Compound; Symmetry; Functional; Result
monoclinic RbNbOBr2Cl2; C2, no. 5; r²SCAN+rVV10 shifted to the HSE06 gap; "refractive index at 589 nm (along b) 1.97; refractive index at 589 nm (at 31° from a) 2.10; refractive index at 589 nm (at 50° from c) 2.25"
monoclinic Mn4Ta2O9; Cc, no. 9; r²SCAN+U shifted to the HSE06 gap; "refractive index at 589 nm (at 27° from a) 2.14; refractive index at 589 nm (at 30° from c) 2.17; refractive index at 589 nm (along b) 2.18"
orthorhombic K2SrCl4; Pbam, no. 55; r²SCAN+rVV10 shifted to the HSE06 gap; "refractive index at 589 nm (along a) 1.60; refractive index at 589 nm (along b) 1.60; refractive index at 589 nm (along c) 1.61"
TlAgNpCl6; P-31c; r²SCAN+rVV10 shifted to the HSE06 gap; "refractive index at 589 nm (across c) 1.95; refractive index at 589 nm (along c) 1.93"
Rb2PbUS4; P2/m; r²SCAN+rVV10 shifted to the HSE06 gap; "refractive index at 589 nm (nearly perpendicular to the ab plane) 2.18; refractive index at 589 nm (at 5° from a) 2.40; refractive index at 589 nm (along b) 2.43"
orthorhombic K2NiAs2; Cmcm, no. 63; r²SCAN+rVV10 shifted to the HSE06 gap; "refractive index at 589 nm (along a) 4.64; refractive index at 589 nm (along b) 3.30; refractive index at 589 nm (along c) 3.97"
monoclinic BaAg6Te4; Cm, no. 8; r²SCAN+rVV10 shifted to the HSE06 gap; "refractive index at 589 nm (along b) 3.67; refractive index at 589 nm (nearly perpendicular to the ab plane) 3.86; refractive index at 589 nm (at 7° from a) 4.23"
tetragonal In2SiClF5; I4mm, no. 107; r²SCAN shifted to the HSE06 gap; "refractive index at 589 nm (across c) 1.87; refractive index at 589 nm (along c) 1.84"